Computed values

## pseudomorphically strained Pd thin film on an adsorbate-free TiN(100) substrate, 1 atomic layer
r2SCAN+rVV10 results
work function Φ: 4.78 eV
shortest distance between the first layer and substrate N atoms: 2.07 Å
q_Bader per atom (first layer): -0.19 e
top-layer spin magnetic moment per atom (Hirshfeld, absolute value): 0.00 Bohr magnetons
d-band center of the top layer relative to the Fermi level: -2.11 eV

## an adlayer of AlF on Mo(111), 1.2 nm² cell
rev-vdW-DF2 results
remark: at best metastable in rev-vdW-DF2
surface work function at 12.5 adsorbates/nm²: 5.12 eV
average Bader charge per adsorbate at a coverage of 12.5 nm⁻²: 0.40 e

## atomic C adlayer on Al-terminated θ-CuAl2(001), cell cross-section 1.46 nm^2
rev-vdW-DF2 results
surface work function at 0.7 adsorbates/nm²: 4.08 eV
average Bader charge per adsorbate at a coverage of 0.7 nm⁻²: -2.55 e

## an adlayer of atomic Al on Al-terminated Al3Ti(110), 1.4 nm² cell
rev-vdW-DF2 results
remark: lies above a mixture of thinner and denser layers in rev-vdW-DF2
surface work function at 8.6 adsorbates/nm²: 4.43 eV
average Bader charge per adsorbate at a coverage of 8.6 nm⁻²: 0.00 e
surface work function at 10.7 adsorbates/nm²: 4.26 eV
average Bader charge per adsorbate at a coverage of 10.7 nm⁻²: -0.02 e
surface work function at 12.9 adsorbates/nm²: 4.26 eV
surface work function at 15.0 adsorbates/nm²: 4.27 eV

## CH3 adsorbed on Al/Ir-terminated IrAl(110), cell cross-section 1.02 nm^2
rev-vdW-DF2 results
surface work function at 9.8 adsorbates/nm²: 4.30 eV
average Bader charge per adsorbate at a coverage of 9.8 nm⁻²: -0.28 e
surface work function at 10.8 adsorbates/nm²: 4.19 eV
average Bader charge per adsorbate at a coverage of 10.8 nm⁻²: -0.30 e
surface work function at 11.7 adsorbates/nm²: 4.09 eV
average Bader charge per adsorbate at a coverage of 11.7 nm⁻²: -0.30 e

## pseudomorphic V on fcc Co(100), 3 monolayers
r2SCAN+rVV10 results
work function Φ: 5.01 eV
shortest distance between the first layer and substrate Co atoms: 2.64 Å
q_Bader per atom (first layer): 0.32 e
top-layer spin magnetic moment per atom (Hirshfeld, absolute value): 0.30 Bohr magnetons
d-band center of the top layer relative to the Fermi level: 0.75 eV

## Pt(111) + 15.0 H/nm² (adsorbed on the bare surface), 0.80 nm^2 surface supercell
r2SCAN+rVV10 results
remark: a rebuilt layer, which a real surface needn't reach; r2SCAN+rVV10's magnetism here may be an artefact; this method missed its lab check on level shifts
work function Φ: 5.11 eV
work function change relative to the unmodified surface: -0.69 eV

## bare Cu(111), full inhibitor layer of butylsilane (bound by SiH3(nBu) → SiC4H11* + ½ H2), 1.48 nm² cell, 6.1 molecules per nm²
r2SCAN+rVV10 results
remark: a denser layer of further products may form
work function Φ: 3.51 eV